With LDA, we obtain for TlInCl3 (R3) (+1.5% biaxial strain in the (0001) plane) a calculated lowest direct bandgap of 2.153 eV.

Calculations on strontium nitride hydride (P-3m1, No. 164) (on the lattice of Ba2NH) with HSE06 yield a calculated lowest direct bandgap of 2.698 eV.